Computed values

compound; symmetry; system; theory; work function [eV]
NbNiAl2; I-4m2; (100) face, 3.8 Å thick; PBE; 4.07
MgAl2Si2; -; (11-20) film, about 8 Å thick (on the ordered crystal's own axes); PBE; 4.25
Hf3CN2; I4/mmm; (110) face, 9.2 Å thick; PBE; 2.55
TiAl2; -; (001) slab, approximately 12 Å thick; PW91; 4.29